We ran r²SCAN on Li$_2$MgY$_3$S$_6$ (C2/m, no. 12) (+2.25% shear strain between [001] and [010]) and found that its mean distance to the nearest neighbour is 2.667 Å, its shortest distance from S to its first shell of neighbours is 2.620 Å and its longest distance from S to its first shell of neighbours is 2.770 Å.

We ran HSE06 on Pb5Cd2Se2Te5 (R3m) and found that its calculated band gap is 0.75 eV.

We ran MACE-MPA-0 (machine-learned potential) on Hf$_2$NbVO$_8$F$_2$ (Cm, no. 8) (at 4 GPa) and found that its volume is 13.9 Å³/atom.

We ran r²SCAN-L on Hf$_2$Mo$_3$ (R-3m, no. 166) (remark: doubtful: it includes the strain energy of another functional's geometry) and found that its formation energy is -0.08 eV/atom.

We ran HSE06 on UNi$_4$Al (F-43m, no. 216) and found that its formation energy is -0.26 eV/atom.

We ran SevenNet-l3i5 (machine-learned potential) on SrAg$_2$Te$_2$ (C2/c, no. 15) and found that its formation energy is -0.70 eV/atom.

We ran SevenNet-l3i5 (machine-learned potential) on Cd$_6$Co (R-3, no. 148) and found that its volume is 20.1 Å³/atom.

We ran GGA-PBEsol on NbFe4Rh (F-43m) (spins parallel) and found that its lattice constant a is 6.618 Å, its density is 9.607 g/cm³ and its mean distance to the nearest neighbour is 2.470 Å.

When 27R-silicon carbide is calculated with GGA-PBEsol, the calculated smallest direct gap is 3.074 eV. When SiC (cubic, F-43m) is measured, the smallest direct gap is 6.0 eV (300 K).

When K2Cd (P6/mmm) (on the lattice of K2Ag) is calculated with BLYP, the calculated band gap is 0.00 eV.

We ran r²SCAN on MgV$_2$O$_5$ (Cmcm, no. 63) (-2.4% uniaxial strain along [001]) and found that its mean electron effective mass is 2.89 m_e.

We ran rVV10 on C3H6Se (P21/c) and found that its volume is 9.6 Å³/atom.